Simulation summary

## Ag16PbMg8Ge7Se32 in P-4, (110) surface
r2SCAN results
remark: may be polar
surface energy γ: 0.42 J m⁻²

## δ3-MoN, (30-31) surface
PBEsol results
surface energy γ: 2.54 J m⁻²

## WMo2C2O2 in R-3m, (11-20) surface
r2SCAN results
surface energy γ: 3.21 J m⁻²

## Hg2CdZnS4 in Pmm2, (0 0 1) surface
r2SCAN results
surface energy γ: 0.21 J m⁻²

## BaLaSiO3N in Pnma, (001) surface
r2SCAN results
surface energy γ: 0.97 J m⁻²

## W5Si6 in I4/mmm, (001) surface
r2SCAN results
surface energy γ: 2.54 J m⁻²

## parawollastonite (CaSiO3), (0 0 1) surface
r2SCAN results
surface energy γ: 0.78 J m⁻²

## Zr6RuO in P-1, (1 2 1) surface
r2SCAN results
surface energy γ: 1.85 J m⁻²

## NdAuS2 in R-3m, (01-15) surface
r2SCAN+rVV10 results
surface energy γ: 0.58 J m⁻²

## Ba2O in P-3m1, (11-22) surface
r2SCAN+rVV10 results
remark: perhaps lowered by a distortion
surface energy γ: 0.28 J m⁻²

## Sr2PtO4 in Pbam, (0 2 1) surface
r2SCAN results
surface energy γ: 1.28 J m⁻²

## Zn16S15 in I-43m, (1 0 0) surface
r2SCAN results
surface energy γ: 0.88 J m⁻²